LAK with a full core hole on r2SCAN geometries gives an O atom (of a hydroxyl; neighbours Ga at 2.11 Å (which has 5 O), Zn at 2.11 Å (6 O), In at 2.19 Å (5 O); H at 0.969 Å; 0.97 Å from the defect) at interstitial H (charge +1; as a hydroxyl; nearest metals Ga at 2.6 Å, In at 2.6 Å, Zn at 2.6 Å, Zn at 2.9 Å and Ga at 3.2 Å) in amorphous InGaZnO4 (a-InGaZnO4) (1 eV broadening, energy scale calibrated to ZnO's measured peak) (remark: such values missed their lab check; a learned potential made the glass; includes a lasting rearrangement of the glass) a X-ray absorption onset E_onset at the O K edge (0.25 Mb criterion) of 533.73 eV, a normalized first moment of the O K-edge XAS spectrum over 528–548 eV of 539.47 eV, an O K-edge XANES peak energy (peak 1 of 2) of 535.7 eV and an O K-edge photoabsorption peak location (no. 2 of 2) of 542.0 eV.